crystal  space group  system  theory  undoped Seebeck coefficient at 600 K [μV K⁻¹]
tetradymite (Bi2Te2S)  R-3m  temperature: 600, bands: hse06  Boltzmann transport at a constant relaxation time (r2SCAN's bands fitted to HSE06's, with spin-orbit coupling)  -92
BiSb<sub>3</sub>Te<sub>6</sub>  R3m  temperature: 600, bands: hse06  Boltzmann transport at a constant relaxation time (r2SCAN's bands fitted to HSE06's, with spin-orbit coupling)  113
half-Heusler ScNiSb  F-43m  temperature: 600, bands: hse06  Boltzmann transport at a constant relaxation time (r2SCAN's bands fitted to HSE06's, with spin-orbit coupling)  38
Bi2SnTe4  R-3m  temperature: 600, bands: hse06  Boltzmann transport at a constant relaxation time (r2SCAN's bands fitted to HSE06's, with spin-orbit coupling)  107